Crystal & Theory & Remark & log10(k∞/s⁻¹) at 200 °C & log10(k∞/s⁻¹) at 300 °C & log10(k∞/s⁻¹) at 400 °C \\
\hline
gas-phase reaction In(OEt)3 → In(OH)(OEt)2 + C2H4 & transition-state theory on ωB97M(2)//PBE0-D3(BJ) & not checked against measurements & -14.5 & -9.5 & -6.0 \\
gas-phase reaction Ti(NHtBu)(NMe2)3 → Ti(NH2)(NMe2)3 + Me2C=CH2 & transition-state theory on ωB97M-V//PBE0-D3(BJ) & not checked against measurements & -18.8 & -13.2 & -9.3 \\